Simulation summary

MACE-MPA-0 (machine-learned potential) run on Mg3Zr2O7 (space group I4/mmm) finished: V/N = 13.6 Å3/atom